Simulation summary

Calculations on BaCu2Ge [P6_3/mmc, No. 194] with HSE yield a cell volume per atom of 23 Å³/atom.

With rev-vdW-DF2, we obtain for GaBiS [C2/m, No. 12] a cell volume per atom of 27 Å³/atom.